With r2SCAN+rVV10, we obtain for Ni9Ge2Si (P-3m1, trigonal) a Wad on Cu(001) (r²SCAN+rVV10) of 3.43 J m⁻², an interface energy with Cu(001) (r2SCAN+rVV10) of 0.88 J m⁻² and a wetting ratio with the copper (001) surface calculated using r2SCAN with the rVV10 van der Waals correction of 0.84.
With r2SCAN+rVV10, we obtain for TiWB3 (Cmcm, orthorhombic) (partner: Cu(001)) a Wad on Cu(001) (r²SCAN+rVV10) of 4.10 J m⁻², a wetting ratio with the copper (001) surface calculated using r2SCAN with the rVV10 van der Waals correction of 1.00 and an interface energy with Cu(001) (r2SCAN+rVV10) of 2.12 J m⁻².
Calculations on Ga2Ti2O7 (I4/m, tetragonal) (partner: Cu(001), face: (1 1 0)) with r2SCAN+rVV10 yield a Wad on Cu(001) (r²SCAN+rVV10) of 0.91 J m⁻² and a wetting ratio with the copper (001) surface calculated using r2SCAN with the rVV10 van der Waals correction of 0.22.
With r2SCAN+rVV10, we obtain for ErIr3B2 (P6/mmm, hexagonal) (partner: Cu(001)) a Wad on Cu(001) (r²SCAN+rVV10) of 3.46 J m⁻² and a wetting ratio with the copper (001) surface calculated using r2SCAN with the rVV10 van der Waals correction of 0.85.